DFT results

r2SCAN run on tetragonal BrK₂N₃ [No. 127], (102) slab (remark: on (102), nearest to N) finished: r2SCAN H₂(g) dissociative chemisorption barrier = 1.686 eV, r2SCAN activation energy for dissociation of adsorbed H₂ = 1.76 eV, r²SCAN transition state energy for dissociative chemisorption of H₂ = 1.69 eV
r2SCAN run on hexagonal C₂Lu₃Sb [No. 194], (0001) slab (remark: on the Lu side of (0001), next to Lu) finished: r2SCAN H₂(g) dissociative chemisorption barrier = 0.115 eV, r2SCAN dissociative adsorption energy of H₂ (adjacent fragments) = -1.54 eV, r²SCAN transition state energy for dissociative chemisorption of H₂ = 0.11 eV
r2SCAN run on cubic HgIn₃Ir [No. 221], (100) slab (remark: on the IrIn2 side of (100), nearest to Ir) finished: r2SCAN H₂(g) dissociative chemisorption barrier = 0.03 eV, r²SCAN transition state energy for dissociative chemisorption of H₂ = 0.03 eV
r2SCAN run on orthorhombic Gd₇Ni₂Te₂ [No. 44], (011) slab (remark: on the first side of (011), with the saddle 0.07 eV below the gas) finished: r2SCAN H₂(g) dissociative chemisorption barrier = 0 eV
r2SCAN run on hexagonal Mg₅Sr [No. 191], (101̄0) slab (remark: on the SrMg side of (10−10), next to Sr) finished: r2SCAN H₂(g) dissociative chemisorption barrier = 0.279 eV, r²SCAN transition state energy for dissociative chemisorption of H₂ = 0.28 eV
r2SCAN run on CsTmZnTe3 [Cmcm], (011) surface (remark: on (011), next to Te and Zn) finished: r2SCAN H₂(g) dissociative chemisorption barrier = 1.11 eV, r2SCAN activation energy for dissociation of adsorbed H₂ = 1.31 eV, r²SCAN transition state energy for dissociative chemisorption of H₂ = 1.11 eV, r2SCAN dissociative adsorption energy of H₂ (adjacent fragments) = 1.01 eV
r2SCAN run on orthorhombic CoMnSi, (101) slab (remark: on (101), nearest to Co) finished: r2SCAN H₂(g) dissociative chemisorption barrier = 0.099 eV, r²SCAN transition state energy for dissociative chemisorption of H₂ = 0.10 eV
r2SCAN run on cubic Ag₃GeTe₄ [No. 221], (100) slab (remark: on the AgGeTe2 side of (100), nearest to Ge and Te) finished: r2SCAN H₂(g) dissociative chemisorption barrier = 1.206 eV, r²SCAN transition state energy for dissociative chemisorption of H₂ = 1.21 eV
r2SCAN run on monoclinic InO₄Ru [No. 13], (111̄) slab (remark: on (11−1), nearest to O and Ru) finished: r2SCAN H₂(g) dissociative chemisorption barrier = 0.072 eV, r2SCAN activation energy for dissociation of adsorbed H₂ = 0.28 eV, r²SCAN transition state energy for dissociative chemisorption of H₂ = 0.07 eV
r2SCAN run on monoclinic Cu₂GaTe₃ [No. 9], (010) slab (remark: on (010), next to Ga and Te) finished: r2SCAN H₂(g) dissociative chemisorption barrier = 1.127 eV, r2SCAN dissociative adsorption energy of H₂ (adjacent fragments) = 0.42 eV, r²SCAN transition state energy for dissociative chemisorption of H₂ = 1.13 eV
the study of a molecule's splitting in DFT (r²SCAN, on a path from the gas that only a learned potential relaxed) run on hexagonal AlN₂Sc₃ [No. 194], (101̄0) slab (remark: on (10−10)) finished: r2SCAN H₂(g) dissociative chemisorption barrier = 0 eV
r2SCAN run on orthorhombic Ag₂BaMg₅ [No. 71], (103) slab (remark: on (103), next to Ba and Mg) finished: r2SCAN H₂(g) dissociative chemisorption barrier = 0.403 eV, r2SCAN activation energy for dissociation of adsorbed H₂ = 0.46 eV, r²SCAN transition state energy for dissociative chemisorption of H₂ = 0.40 eV, r2SCAN dissociative adsorption energy of H₂ (adjacent fragments) = -0.62 eV
r2SCAN run on monoclinic Bi₅S₇ [No. 12], (001) slab (remark: on the first side of (001), next to Bi and S) finished: r2SCAN H₂(g) dissociative chemisorption barrier = 1.093 eV, r2SCAN dissociative adsorption energy of H₂ (adjacent fragments) = 0.93 eV, r²SCAN transition state energy for dissociative chemisorption of H₂ = 1.09 eV
r2SCAN run on AlB2-type GdSi₂, (112̄0) slab (remark: on (11−20), next to Gd and Si) finished: r2SCAN H₂(g) dissociative chemisorption barrier = 0.731 eV, r2SCAN activation energy for dissociation of adsorbed H₂ = 0.90 eV, r²SCAN transition state energy for dissociative chemisorption of H₂ = 0.73 eV, r2SCAN dissociative adsorption energy of H₂ (adjacent fragments) = 0.42 eV
r2SCAN run on cubic LaMg₃ [No. 225], (110) slab (remark: on (110), with the saddle 0.11 eV below the gas) finished: r2SCAN H₂(g) dissociative chemisorption barrier = 0 eV
r2SCAN run on CaB2C6 [Fmm2], (010) surface (remark: on (010), with the saddle 0.10 eV below the gas) finished: r2SCAN H₂(g) dissociative chemisorption barrier = 0 eV
r2SCAN run on Ag, (111) slab (remark: on (111)) finished: r2SCAN H₂(g) dissociative chemisorption barrier = 1.145 eV, r2SCAN dissociative adsorption energy of H₂ (adjacent fragments) = 0.69 eV, r²SCAN transition state energy for dissociative chemisorption of H₂ = 1.14 eV
r2SCAN run on monoclinic Co₄Ga₁₁Zn [No. 10], (111) slab (remark: on the CoGa2 side of (111), nearest to Co) finished: r2SCAN H₂(g) dissociative chemisorption barrier = 0.036 eV
r2SCAN run on Cu2CdGeTe4 [I-42m], (110) surface (remark: on (110), next to Cu) finished: r2SCAN H₂(g) dissociative chemisorption barrier = 0.6 eV, r2SCAN activation energy for dissociation of adsorbed H₂ = 0.79 eV, r²SCAN transition state energy for dissociative chemisorption of H₂ = 0.60 eV
r2SCAN run on monoclinic Hg₃SSe₂ [No. 9], (010) slab (remark: on the Hg2SeS side of (010), nearest to Hg and S) finished: r2SCAN H₂(g) dissociative chemisorption barrier = 0.967 eV, r2SCAN dissociative adsorption energy of H₂ (adjacent fragments) = 0.19 eV, r²SCAN transition state energy for dissociative chemisorption of H₂ = 0.97 eV
r2SCAN run on orthorhombic SbSc₃Te₂ [No. 71], (100) slab (remark: on the ScTe side of (100), with the saddle 0.22 eV below the gas) finished: r2SCAN H₂(g) dissociative chemisorption barrier = 0 eV
the study of a molecule's splitting in DFT (r²SCAN, on a path from the gas that only a learned potential relaxed) run on tetragonal Ge₁₀Y₁₁ [No. 139], (101) slab (remark: on the YGe side of (101)) finished: r2SCAN H₂(g) dissociative chemisorption barrier = 0 eV
r2SCAN run on tetragonal AsNaZn [No. 129], (100) slab (remark: on (100), next to As and Zn) finished: r2SCAN H₂(g) dissociative chemisorption barrier = 0.871 eV, r2SCAN activation energy for dissociation of adsorbed H₂ = 0.94 eV, r²SCAN transition state energy for dissociative chemisorption of H₂ = 0.87 eV
r2SCAN run on orthorhombic Nb₄O₅ [No. 65], (010) slab (remark: on (010), next to Nb) finished: r2SCAN H₂(g) dissociative chemisorption barrier = 0.769 eV, r2SCAN activation energy for dissociation of adsorbed H₂ = 0.97 eV, r²SCAN transition state energy for dissociative chemisorption of H₂ = 0.77 eV, r2SCAN dissociative adsorption energy of H₂ (adjacent fragments) = 0.66 eV